Computed values

SrS3 [Aea2], (100) surface, 16.9 Å film / MS-B86bl / computed minimum direct energy gap: 1.651 eV
RbBrCl2 [R-3m], I substituting for Br, 1 in 12 / HSE06 hybrid DFT (remark: doubtful: it includes the strain energy of another functional's geometry) / energy of substitution: -0.25 eV
monoclinic TiNb4 [C2/m, #12], (100) slab, 13.4 Å thick layer / r2SCAN meta-GGA / DOS near E_F (about ±0.2 eV): 1.272 states/eV per atom
α-OsP4 [P21/c, #14] / HSE06 hybrid DFT / computed minimum direct energy gap: 1.789 eV [observed: OsP4 (h, triclinic, P-1): band gap 0.6 eV (powder, 450 to 500 K, thermal gap, twice the resistivity activation energy, resistivity vs temperature)]
orthorhombic SrCuCo2F8 [Cmmm, #65], (010) slab, 10.8 Å thick layer / HISS / valence band maximum below the vacuum level: 7.91 eV
rhombohedral GeSe [R-3m, #166], nanosheet, 4 monolayers / r²SCAN+rVV10 / hole effective mass m_h* harmonically averaged over directions: 0.424 m_0
tetragonal La2MnAu3Ge4 [P-4m2, #115], neutral V_Ge (site 3 of 3), vs. pure elements, 30 atoms/cell / GGA-PBEsol / formation enthalpy: 1.82 eV
V6PtGa [Pm-3], neutral Ga vacancy, 32-atom cell, from the pure elements / PET-OMAD-S (machine-learned potential) / formation enthalpy: 3.55 eV
La3IrNi2Zn3 [P-62m], (10-10) surface, 12.3 Å film / GGA-PBEsol / DOS near E_F (about ±0.2 eV): 0.726 states/eV per atom
ilmenite-type ZnGeO3 [R-3, #148], Nb_Ge, 25% Nb substitution / PBEsol+SOC / computed largest eigenvalue gap in the neighborhood of the Fermi level: 2.471 eV / computed occupied-unoccupied gap: 0.000 eV
tetragonal TaAu4 [I4/mmm, #139], (110) slab, 6.2 Å thick layer / r2SCAN meta-GGA / DOS near E_F (about ±0.2 eV): 0.471 states/eV per atom
rhombohedral Ta4Mo3 [R-3m, #166], (0001) slab, 13.1 Å thick layer / HSE03 / computed bandgap energy: 0.00 eV
YNbN2 [Pnma], (100) surface, 5.6 Å film / r2SCAN meta-GGA / CBM depth below vacuum: 3.64 eV
Ta4SnC2P [P-6m2], (11-20) surface, 6.5 Å film / r²SCAN+SOC (remark: doubtful: it includes the strain energy of another functional's geometry) / surface energy σ: 2.33 J m-2
orthorhombic CdSnAs2 [Fdd2, #43] / r2SCAN meta-GGA / volume per atom: 28.4 A^3/atom
BaCa2Au2 [Cmc21], neutral Ca vacancy (4-fold site), 30-atom cell, from the pure elements / HSE06 hybrid DFT (remark: doubtful: it includes the strain energy of another functional's geometry) / formation enthalpy: 1.09 eV
orthorhombic Mg3S2Se [Immm, #71], (010) slab, 5.3 Å thick layer / HISS / valence band maximum below the vacuum level: 6.08 eV
BaLaZrTiN5 [I4/mmm] / r²SCAN+rVV10 (remark: doubtful: it includes the strain energy of another functional's geometry) / formation energy from the elements: -1.42 eV/atom
orthorhombic Ta5GaB2 [Fmmm, #69] / vdW-DF-cx / DOS near E_F (about ±0.4 eV): 0.469 states/eV per atom
rhombohedral Mg2CdZnTe4 [R3m, #160], (11-20) slab, 6.7 Å thick layer / optB88-vdW / valence band maximum below the vacuum level: 5.59 eV
cubic La3Au3Sb4 [I-43d, #220], Ag_Au, 1/12 substitution / r2SCAN meta-GGA / energy of substitution: 0.61 eV
L12 PtNi3 [Pm-3m, #221], (311) slab, 6.5 Å thick layer / HSE06 hybrid DFT / computed bandgap energy: 0.00 eV
trigonal VSnS3Te [P3m1, #156], neutral v_S (site 1 of 3), vs. pure elements, 24 atoms/cell / r²SCAN+D3(BJ) (remark: doubtful: the cell, or its vacuum, may be too small for this result) / formation enthalpy: 2.88 eV
orthorhombic CdSe [Pmmn, #59], S_Se (site 1 of 2), 1/12 substitution / GGA-PBEsol / energy of substitution: -0.13 eV